{"formula": "Hf2SnS6", "case": "isolated sheet", "xc": "r2SCAN meta-GGA", "E_vac − E_VBM [eV]": 6.84}
{"formula": "PbSnCl4", "case": "sheet", "xc": "DFT (PBE)", "E_vac − E_VBM [eV]": 6.84}
{"formula": "ZrSSe", "case": "isolated sheet, both in-plane lattice constants changed by +0.5%", "xc": "optB86b-vdW", "remark": "doubtful", "E_vac − E_VBM [eV]": 6.01}
{"formula": "lead monoxide (PbO)", "case": "isolated sheet, in the SnO lattice", "xc": "HSE03", "E_vac − E_VBM [eV]": 5.48}